Calculated properties

At the DFT (LDA) level, Hf4SnO10 (C2/m) (remark: doubtful) shows an electron effective mass of 2.20 m_e.
At the DFT (r2SCAN) level, ordered Sn₀.₅Si₀.₅O₂ (No. 65) (under 6 GPa pressure) shows an electron effective mass of 0.31 m_e.
According to DFT (r2SCAN), Al₂InP₂As (No. 44) (in the GaAl₂P₂As lattice) has an electron effective mass of 0.32 m_e.
At the AM05 level, ordered PbHf₀.₅Ti₀.₅O₃ (No. 99) ((100) in-plane biaxial strain of +1.5%) shows an electron effective mass of 0.48 m_e.
According to PBEsol+D3(BJ), ordered AgCl₀.₅I₀.₅ (No. 166) has an electron effective mass of 0.18 m_e.
According to PBE+D3, LiSbF6 (R-3) has an electron effective mass of 1.06 m_e.
According to DFT (r2SCAN), ordered Ga₀.₂₅Al₀.₇₅N (No. 156) has an electron effective mass of 0.28 m_e.
According to DFT (LDA), GeSi4C5 (R3m) (-1.5% biaxial strain in the (0001) plane) has an electron effective mass of 0.32 m_e.
According to DFT (r2SCAN), rock-salt CsF (Fm-3m) (at 4 GPa) has an electron effective mass of 0.55 m_e.
According to GLLB-SC, Zn₆S₅Se (No. 156) ((0001)-plane biaxial strain: -3%, cell clamped out of plane) has an electron effective mass of 0.20 m_e.
According to mBJ, B₃PAsSb (No. 156) has an electron effective mass of 0.33 m_e.
According to DFT (LDA), ordered HgBr₀.₅I₀.₅ (No. 107) ((110) in-plane biaxial strain of +3%) has an electron effective mass of 0.30 m_e.
According to DFT-PBEsol, SnWO5 (Pmm2) (remark: doubtful: the gap is so narrow that the bands may be inverted) has an electron effective mass of 0.27 m_e.
According to DFT (LDA), NbAlPb₂O₆ (No. 25) ((001)-plane biaxial strain: +1.5%, cell clamped out of plane) (remark: doubtful) has an electron effective mass of 0.69 m_e.
According to DFT-PBEsol, AlIn₂Cu₃O₆ (No. 12) ((001)-plane biaxial strain: +3%, cell clamped out of plane) has an electron effective mass of 0.46 m_e.
According to DFT (LDA), PbCsFBr₂ (No. 123) (-2.25% [110] uniaxial strain) has an electron effective mass of 0.20 m_e.
At the PBEsol+D3(BJ) level, demicheleite-(Cl) (bismuth sulfide chloride) shows an electron effective mass of 0.81 m_e.
At the DFT (LDA) level, β-AlGaO₃ shows an electron effective mass of 0.34 m_e.
At the SCAN level, a sheet of W2SSe3 shows an electron effective mass of 0.30 m_e.
At the DFT (LDA) level, SnZrPb₂O₆ (No. 38) shows an electron effective mass of 0.46 m_e.
According to DFT (LDA), ZnHg₂Te₃ (No. 5) ((001)-plane biaxial strain: +2%, cell clamped out of plane) (remark: doubtful) has an electron effective mass of 0.23 m_e.
According to vdW-DF-C09, magnesium chromite (MgCr₂O₄) (No. 36) has an electron effective mass of 2.11 m_e.
According to DFT-PBEsol, Al₃ScO₆ (No. 155) (R32-type order, 50% pairs of dissimilar atoms) has an electron effective mass of 2.31 m_e.
At the DFT (LDA) level, ordered PbZr₀.₅Ti₀.₅O₃ (No. 87) (remark: doubtful) shows an electron effective mass of 0.77 m_e.